First-principles data

Calculations on Hf2BaAs2 (I4/mmm) with r²SCAN yield an E_form of -0.98 eV atom⁻¹.
With HSE06, we obtain for CuPdLa2 (Amm2) (remark: without LO-TO splitting) a highest Γ-point phonon frequency of 128 cm⁻¹.